| Compound | Symmetry | System | Functional | Remark | Result |
|---|---|---|---|---|---|
| tetragonal Hf₄SiP | P4/mcc, no. 124 | (101) slab, film 6.0 angstroms in thickness | MVS | - | density of states within about 0.2 eV of the Fermi level 0.573 states/eV per atom |
| tetragonal Ba₂PdAg₃Bi₄ | P4̄m2, no. 115 | - | EV93 | - | density of states within about 0.4 eV of the Fermi level 0.428 states/eV per atom |
| Cr23C6-type Co₂₃B₆ | - | Ge_Co (next to 3 B), 1 out of 23 | mBEEF | doubtful: it includes the strain energy of another functional's geometry | substitution energy 0.8 eV |
| KRhSe2 | R3m | (11-20) surface, 7.7 Å film | r²SCAN | - | electron affinity 3.2 eV |
| stannite CZTS | - | W_Sn, 1 out of 5 | HSE | - | calculated widest gap near the Fermi level 0.959 eV; calculated gap between filled and empty levels 0.959 eV; net spin moment of the cell 2 μB; largest spin moment on one atom 1.180 μB |
| tetragonal MnAuAg | I4mm, no. 107 | (100) slab, film 6.6 angstroms in thickness | HSE | doubtful | work function 4.0 eV |
| monoclinic K₂NaGa₃Te₆ | C2/m, no. 12 | - | PET-MAD-S 1.6 (machine-learned potential) | doubtful: the cell and its end members may not have kept one structure | energy of mixing from NaGaTe2 and KGaTe2 in the R-3m structure 8.203 meV/atom |
| tetragonal Mg₆GaSn | P4/mmm, no. 123 | Cᵢ×, 32-atom supercell | r²SCAN | - | largest shift of a host atom 0.127 Å |
| Ba2Au6ZnGa | R-3m | Cd substituting for Ga, 1 in 4 | r²SCAN | - | density of states within about 0.4 eV of the Fermi level 0.388 states/eV per atom |
| tetragonal MgMo₂Si₂ | P4/mbm, no. 127 | - | HSEsol | - | density of states within about 0.2 eV of the Fermi level 0.062 states/eV per atom |
| Ti2WAl9 | Fmmm | - | HSE | - | calculated band gap 0.0 eV |
| orthorhombic TaNb₈ | Immm, no. 71 | - | PET-MAD-S 1.6 (machine-learned potential) | - | volume 18 Å³/atom |